DFT results

At the r2SCAN meta-GGA level, V_C× in SnGe14C [P3m1] (vs. pure elements, 64 atoms/cell) shows a defect formation enthalpy ΔHf of -2.5 eV.
According to SevenNet-l3i5 (machine-learned potential), Ti6O [Cmmm] has a formation energy per atom of -0.8 eV per atom.
According to r2SCAN+rVV10, F_O (site 1 of 3) in Ca2Co3O8 [C2/m] (1 in every 16 substituted) has a density of electronic states g(E) within roughly 0.4 eV on either side of the Fermi level of 0.268 states/eV per atom, a degree of spin polarisation around EF of -89.62 %, a net spin magnetization integrated over the cell of 5 μB and a maximum atom-resolved spin moment of 0.717 μB.
At the SevenNet-l3i5+D3(BJ) (machine-learned potential) level, Sn3Si2GeN8 [Cm] shows an average volume per atom of 11 Å³ per atom.